Simulation summary

According to r²SCAN+rVV10//rev-vdW-DF2, the reaction 5 Ti(CH3)Cl3(g) + 18 SiH3N(CH3)2(g) → Ti5Si3(s) + 18 CH3NCH2(g) + 15 SiH3Cl(g) + 11 H2(g) + 5 CH4(g) (remark: this method missed its lab check, putting depositions too far uphill) has an electronic contribution to the reaction energy of 26.19 eV, a reaction free energy at 200 °C with each gas at 1 bar of 7.30 eV, a reaction free energy at 300 °C with each gas at 1 bar of 4.00 eV and a reaction free energy at 400 °C with each gas at 1 bar of 0.67 eV.
At the r²SCAN+rVV10//rev-vdW-DF2 level, the reaction ScCp3(g) + 3/2 [AlCl3]2(g) + 6 H2(g) → Al3Sc(s) + 3 CpH(g) + 9 HCl(g) (remark: this method missed its lab check, putting depositions too far uphill) shows an electronic contribution to the reaction energy of 13.19 eV, a reaction free energy at 200 °C with each gas at 1 bar of 10.48 eV, a reaction free energy at 300 °C with each gas at 1 bar of 9.90 eV and a reaction free energy at 400 °C with each gas at 1 bar of 9.33 eV.